Computed values

Q: What does r²SCAN + spin-orbit coupling give for trirutile ZnSb2O6?
A: The valence spin splitting is 0.00 meV, the valence spin splitting coefficient α is 0.00 eV Å, the conduction spin splitting is 0.00 meV and the conduction spin splitting coefficient α is 0.00 eV Å.

Task: estimate the r²SCAN + spin-orbit coupling result for LaAgSe2 (P2_1/c).
Answer: valence spin splitting 0.00 meV, valence spin splitting coefficient α 0.00 eV Å, conduction spin splitting 0.00 meV and conduction spin splitting coefficient α 0.00 eV Å

Task: estimate the r²SCAN + spin-orbit coupling result for RbPa(BO3)2 (C2/c).
Answer: valence spin splitting 0.00 meV, valence spin splitting coefficient α 0.00 eV Å, conduction spin splitting 0.00 meV and conduction spin splitting coefficient α 0.00 eV Å

Task: estimate the r²SCAN + spin-orbit coupling result for WO3 (P4/nmm).
Answer: valence spin splitting 0.00 meV, valence spin splitting coefficient α 0.00 eV Å, conduction spin splitting 0.00 meV and conduction spin splitting coefficient α 0.00 eV Å

Task: estimate the r²SCAN + spin-orbit coupling result for PbS3 (P2_1/m).
Answer: valence spin splitting 0.00 meV, valence spin splitting coefficient α 0.00 eV Å, conduction spin splitting 0.00 meV and conduction spin splitting coefficient α 0.00 eV Å

Task: estimate the r²SCAN + spin-orbit coupling result for Cd4Al6PoO12 (I-43m).
Answer: valence spin splitting 0.00 meV and conduction spin splitting 0.00 meV

Q: What does r²SCAN + spin-orbit coupling give for Cs2BaCl4 (Pbam)?
A: The valence spin splitting is 0.00 meV, the valence spin splitting coefficient α is 0.00 eV Å, the conduction spin splitting is 0.00 meV and the conduction spin splitting coefficient α is 0.00 eV Å.

Task: estimate the r²SCAN + spin-orbit coupling result for MgPt(BO3)2 (R-3).
Answer: valence spin splitting 0.00 meV, valence spin splitting coefficient α 0.00 eV Å, conduction spin splitting 0.00 meV and conduction spin splitting coefficient α 0.00 eV Å

Task: estimate the r²SCAN + spin-orbit coupling result for RbTlCr2O8 (P-3).
Answer: valence spin splitting 0.00 meV, valence spin splitting coefficient α 0.00 eV Å, conduction spin splitting 0.00 meV and conduction spin splitting coefficient α 0.00 eV Å

Q: What does r²SCAN + spin-orbit coupling give for C7H13CoN6 (P2_1/m)?
A: The valence spin splitting is 0.00 meV, the valence spin splitting coefficient α is 0.00 eV Å, the conduction spin splitting is 0.00 meV and the conduction spin splitting coefficient α is 0.00 eV Å.

Q: What does r²SCAN + spin-orbit coupling give for MgPtAu2O4 (P2/m)?
A: The valence spin splitting is 0.00 meV, the valence spin splitting coefficient α is 0.00 eV Å, the conduction spin splitting is 0.00 meV and the conduction spin splitting coefficient α is 0.00 eV Å.

Task: estimate the r²SCAN + spin-orbit coupling result for Ag3Sc3HfTe8 (R-3m).
Answer: valence spin splitting 0.00 meV, valence spin splitting coefficient α 0.00 eV Å, conduction spin splitting 0.00 meV and conduction spin splitting coefficient α 0.00 eV Å

Task: estimate the r²SCAN + spin-orbit coupling result for Sb2O5 (Pbam).
Answer: valence spin splitting 0.00 meV, valence spin splitting coefficient α 0.00 eV Å, conduction spin splitting 0.00 meV and conduction spin splitting coefficient α 0.00 eV Å

Q: What does r²SCAN + spin-orbit coupling give for MgB2H6 (P1)?
A: The valence spin splitting is 0.00 meV and the conduction spin splitting is 0.00 meV.

Task: estimate the r²SCAN + spin-orbit coupling result for YCuTe2 (Pnma).
Answer: valence spin splitting 0.00 meV, valence spin splitting coefficient α 0.00 eV Å, conduction spin splitting 0.00 meV and conduction spin splitting coefficient α 0.00 eV Å

Task: estimate the r²SCAN + spin-orbit coupling result for C13H19ClO3 (P-1).
Answer: valence spin splitting 0.00 meV, valence spin splitting coefficient α 0.00 eV Å, conduction spin splitting 0.00 meV and conduction spin splitting coefficient α 0.00 eV Å

Q: What does r²SCAN + spin-orbit coupling give for CaCN2 (R-3m)?
A: The valence spin splitting is 0.00 meV, the valence spin splitting coefficient α is 0.00 eV Å, the conduction spin splitting is 0.00 meV and the conduction spin splitting coefficient α is 0.00 eV Å.

Task: estimate the r²SCAN + spin-orbit coupling result for CsNaHgS2 (Cmme).
Answer: valence spin splitting 0.00 meV, valence spin splitting coefficient α 0.00 eV Å, conduction spin splitting 0.00 meV and conduction spin splitting coefficient α 0.00 eV Å

Task: estimate the r²SCAN + spin-orbit coupling result for CsH4F5 (I41/a).
Answer: valence spin splitting 0.00 meV, valence spin splitting coefficient α 0.00 eV Å, conduction spin splitting 0.00 meV and conduction spin splitting coefficient α 0.00 eV Å

Task: estimate the r²SCAN + spin-orbit coupling result for KLaGeS4 (P2_1).
Answer: valence spin splitting 0.00 meV and conduction spin splitting 0.00 meV

Q: What does r²SCAN + spin-orbit coupling give for YPSe2S2 (P-1)?
A: The valence spin splitting is 0.00 meV, the valence spin splitting coefficient α is 0.00 eV Å, the conduction spin splitting is 0.00 meV and the conduction spin splitting coefficient α is 0.00 eV Å.

Task: estimate the r²SCAN + spin-orbit coupling result for C5H5Br5 (P2_1/c).
Answer: valence spin splitting 0.00 meV, valence spin splitting coefficient α 0.00 eV Å, conduction spin splitting 0.00 meV and conduction spin splitting coefficient α 0.00 eV Å

Q: What does r²SCAN + spin-orbit coupling give for SrTa2O3(PO4)2 (R-3m)?
A: The valence spin splitting is 0.00 meV, the valence spin splitting coefficient α is 0.00 eV Å, the conduction split off energy is 0.44 eV, the conduction spin splitting is 0.00 meV and the conduction spin splitting coefficient α is 0.00 eV Å.

Task: estimate the r²SCAN + spin-orbit coupling result for Ca4RuN4 (P-1).
Answer: valence spin splitting 0.00 meV, valence spin splitting coefficient α 0.00 eV Å, conduction spin splitting 0.00 meV and conduction spin splitting coefficient α 0.00 eV Å

Task: estimate the r²SCAN + spin-orbit coupling result for Ba2MgUS6 (P21/c).
Answer: valence spin splitting 0.00 meV, valence spin splitting coefficient α 0.00 eV Å, conduction spin splitting 0.00 meV and conduction spin splitting coefficient α 0.00 eV Å

Q: What does r²SCAN + spin-orbit coupling give for Sr4PtTi3O12 (P4/m)?
A: The valence spin splitting is 0.00 meV, the valence spin splitting coefficient α is 0.00 eV Å, the conduction spin splitting is 0.00 meV and the conduction spin splitting coefficient α is 0.00 eV Å.

Q: What does r²SCAN + spin-orbit coupling give for Li2BaTiSe4 (I-42m)?
A: The valence spin splitting is 12 meV, the valence spin splitting coefficient α is 0.23 eV Å and the conduction spin splitting is 2 meV.

Q: What does r²SCAN + spin-orbit coupling give for C17H12MnNO4 (P-1)?
A: The valence spin splitting is 0.00 meV, the valence spin splitting coefficient α is 0.00 eV Å, the conduction spin splitting is 0.00 meV and the conduction spin splitting coefficient α is 0.00 eV Å.

Q: What does r²SCAN + spin-orbit coupling give for MgMo2O7 (P2_1)?
A: The valence spin splitting is 0.00 meV, the conduction spin splitting is 16 meV and the conduction spin splitting coefficient α is 0.06 eV Å.

Task: estimate the r²SCAN + spin-orbit coupling result for CuMg2InSe4 (Cm).
Answer: valence spin splitting 0.00 meV, valence spin splitting coefficient α 0.20 eV Å, conduction spin splitting 0.00 meV and conduction spin splitting coefficient α 0.26 eV Å

Task: estimate the r²SCAN + spin-orbit coupling result for Ba2LaNbO6 (I4/m).
Answer: valence spin splitting 0.00 meV, valence spin splitting coefficient α 0.00 eV Å, conduction spin splitting 0.00 meV and conduction spin splitting coefficient α 0.00 eV Å

Q: What does r²SCAN + spin-orbit coupling give for VN3S2Br2 (P-1)?
A: The valence spin splitting is 0.00 meV, the valence spin splitting coefficient α is 0.00 eV Å, the conduction spin splitting is 0.00 meV and the conduction spin splitting coefficient α is 0.00 eV Å.